{"formula": "orthorhombic Ag₂BaSiTe₄", "sg": "I222", "xc": "r2SCAN+rVV10", "stiffness coefficient c44 [GPa]": 9.5, "stiffness coefficient c55 [GPa]": 14.7, "stiffness coefficient c66 [GPa]": 20.1}
{"formula": "orthorhombic CuHfBaAs₃", "sg": "Cmcm", "xc": "r2SCAN", "centroid of the occupied As 4s PDOS (EF = 0) [eV]": -10.78, "arsenic 4p occupation number per atom": 4.1, "centroid of the occupied As 4p PDOS (EF = 0) [eV]": -2.80}
{"formula": "triclinic LiCrPO₄F", "sg": "P1̄", "xc": "r2SCAN+U shifted to the HSE06 gap", "refractive index n (λ → ∞)": 1.71, "high-frequency relative permittivity": 2.91, "refractive index n (λ = 589 nm)": 1.73, "static electronic birefringence": 0.078, "birefringence at a wavelength of 589 nm": 0.086, "V-number": 45}
{"formula": "Mg3Al4Ge2", "sg": "P-62m", "xc": "r2SCAN", "absorption cross section per unit volume of a small sphere in water from 400 to 700 nm [μm²/μm³]": 8.0, "absorption cross section per unit volume of a small sphere in water from 700 to 1350 nm [μm²/μm³]": 3.5}
{"formula": "ZnMnIn2Br6", "sg": "P1", "xc": "r2SCAN+U+rVV10", "modulus of the manganese nuclear quadrupole coupling e²Qq/h [MHz]": 22.2, "highest-frequency Mn NQR line [MHz]": 5.91}
{"formula": "monoclinic K₂ZnCr₂O₈·2H₂O", "sg": "C2/c", "xc": "r2SCAN shifted to the HSE06 gap", "refractive index n (λ → ∞)": 1.88, "high-frequency relative permittivity": 3.55, "refractive index n (λ = 589 nm)": 1.95, "static electronic birefringence": 0.072, "birefringence at a wavelength of 589 nm": 0.082, "V-number": 19}
{"formula": "trigonal PdK₂C₂", "sg": "P3̄m1", "xc": "r2SCAN", "CBM effective mass [m₀]": 0.42}
{"formula": "rhombohedral In₃Cu₈Mg", "sg": "R3m", "xc": "r2SCAN", "⟨q_Bader⟩(Mg) [e]": 1.61, "⟨q_Bader⟩(Cu) [e]": -0.31, "⟨q_Bader⟩(In) [e]": 0.29}
{"formula": "cubic CrKCs₂H₆", "sg": "Fm3̄m", "xc": "r2SCAN", "CBM effective mass [m₀]": 2.10}
{"formula": "monoclinic Zn₉Ni₃La", "sg": "C2/m", "xc": "r2SCAN", "⟨q_Bader⟩(La) [e]": 1.42, "⟨q_Bader⟩(Ni) [e]": -0.41, "⟨q_Bader⟩(Zn) [e]": -0.02}
{"formula": "tetragonal AlFeRu₂", "sg": "P4/mmm", "xc": "r2SCAN", "shortest Ru–Al distance [angstrom]": 2.57, "shortest Ru–Fe distance [angstrom]": 2.57}
{"formula": "monoclinic Au₄CuHf", "sg": "C2/m", "xc": "r2SCAN", "wavelength of the dip in R(λ) [nm]": 600, "R at the reflectance dip [%]": 41}
{"formula": "tetragonal PdNiYSi₂", "sg": "I4̄m2", "xc": "r2SCAN", "real part of the dielectric constant at a wavelength of 633 nm": -3.0, "ε2 at 633 nm": 9.8}
{"formula": "monoclinic SmNdNa₂S₄", "sg": "P2/m", "xc": "r2SCAN", "shortest Sm–S distance [angstrom]": 2.81, "shortest Nd–S distance [angstrom]": 2.84, "shortest Na–S distance [angstrom]": 2.94}
{"formula": "Na3UNp2N6", "sg": "C2/m", "xc": "r2SCAN", "net spin moment [μB per atom]": 0.42}
{"formula": "orthorhombic NiBaC₂", "sg": "Amm2", "xc": "r2SCAN", "mean Ba Bader volume [Å3]": 24.1, "mean Ni Bader volume [Å3]": 14.3, "mean C Bader volume [Å3]": 12.3}